{"formula": "CuInO₂ (copper indium oxide)", "sg": "R-3m", "case": "on the lattice of CuTlO2", "xc": "hybrid DFT (HSE06)", "calculated VBM–CBM gap [eV]": 1.3}
{"formula": "Zr3Mg", "sg": "Pmmm", "case": "on the lattice of Zr3Zn", "xc": "DFT (r2SCAN)", "lowest Γ-point phonon frequency excluding acoustic modes (imaginary reported as negative) [1/cm]": 118.8}
{"formula": "CdSbO2F", "sg": "P21/m", "xc": "rVV10", "calculated min. direct gap [eV]": 2.126}
{"formula": "Ag₂GaAlSe₄", "sg": "I-4", "xc": "DFT (PBEsol)", "remark": "doubtful", "ε(0)": 11}